crystal  space group  system  method  remark  result
(1 1 0)-oriented CsCl-type AgLi surface  -  17.6 Å thin film  LDA (VWN)  doubtful  DOS within ~0.2 eV of E_F 0.331 states/eV per atom
CoFe2  -  (010)-oriented film, thickness ≈ 8 Å, indexed as {110} in the underlying cubic cell, Mn substituted for the outermost Fe  GGA-PBEsol  -  DOS within ~0.2 eV of E_F 1.342 states/eV per atom; spin polarization around the Fermi energy -5.39 %; maximum spin magnetic moment on a single atom 2.734 μ_B
(1 1 0)-oriented LaO surface  No. 225  10.8 Å thin film  RPBE  -  DOS within ~0.2 eV of E_F 0.583 states/eV per atom
VSSe  P3m1  -  GGA-PBEsol  -  DOS within ~0.2 eV of E_F 0.780 states/eV per atom; Fermi velocity averaged over the Fermi surface 3.029 10⁵ m/s